A Ga atom (neighbours O at 1.88, 1.91, 1.93 and 2.09 Å; H at 1.69 Å; nearest metal Ga at 2.84 Å; 1.69 Å from the defect) at an O vacancy holding one H (charge 0; as H on metal; the missing O was bonded to 3 Ga; nearest metals Ga at 1.6 Å, Ga at 1.8 Å, Ga at 2.0 Å, Ga at 3.2 Å and Ga at 3.4 Å) in Ga₂O₃ in the amorphous state was studied in HSE06 on r²SCAN geometries (remark: not checked against measurements; a learned potential made the glass; this method's Ga and In couplings were 30 to 70% too small in two measured radicals; the isotropic part lacks core polarization; this form is never the stable one in HSE06), where its isotropic component of the ⁶⁹Ga hyperfine coupling tensor equals 1005 MHz, its principal value of A(⁶⁹Ga) with the smallest magnitude equals 969 MHz, its ⁶⁹Ga hyperfine principal value (intermediate in magnitude) equals 971 MHz and its largest-magnitude ⁶⁹Ga A-tensor principal component equals 1074 MHz. Within LAK on r²SCAN geometries, a Ga atom (neighbours O at 1.86, 1.92, 1.92 and 1.94 Å; nearest metal Ga at 2.83 Å; 2.12 Å from the defect) at an O vacancy (charge +1; the missing O was bonded to 3 Ga and 1 Zn; nearest metals Ga at 1.7 Å, Ga at 2.1 Å, Ga at 2.1 Å, Zn at 2.7 Å and Ga at 3.5 Å) in amorphous Ga-Zn oxide (Ga:Zn = 5:1) (remark: not checked against measurements; a learned potential made the glass; the isotropic part lacks core polarization; this form is never the stable one in HSE06) is found to have an isotropic component of the ⁶⁹Ga hyperfine coupling tensor of 176 MHz, a principal value of A(⁶⁹Ga) with the smallest magnitude of 144 MHz, a ⁶⁹Ga hyperfine principal value (intermediate in magnitude) of 147 MHz and a largest-magnitude ⁶⁹Ga A-tensor principal component of 236 MHz. A Ga atom (neighbours O at 1.89, 1.93, 1.99, 2.03, 2.05 and 2.11 Å; nearest metal Ga at 2.86 Å; 4.51 Å from the defect) at an O vacancy (charge +1; the missing O was bonded to 2 Ga and 1 Zn; nearest metals Ga at 1.7 Å, Ga at 1.8 Å, Zn at 2.0 Å, In at 3.7 Å and Zn at 3.8 Å) in InGaZnO₄ in the amorphous state was studied in LAK on r²SCAN geometries (remark: not checked against measurements; a learned potential made the glass; the isotropic part lacks core polarization; this form is never the stable one in HSE06), where its isotropic component of the ⁶⁹Ga hyperfine coupling tensor equals 36.2 MHz, its principal value of A(⁶⁹Ga) with the smallest magnitude equals 34.7 MHz, its ⁶⁹Ga hyperfine principal value (intermediate in magnitude) equals 34.8 MHz and its largest-magnitude ⁶⁹Ga A-tensor principal component equals 39.1 MHz.